{"compound": "gaseous WI3⁺", "system": "cation of: tungsten triiodide", "method": "ωB97M-V//ωB97X-D3(BJ)", "remark": "a ground state's spin is unsure", "ground-state spin multiplicity": 3}
{"compound": "gaseous SOBr⁺", "system": "cation of: bromooxosulfur", "method": "ωB97M-V//ωB97X-D3(BJ)", "ground-state spin multiplicity": 1}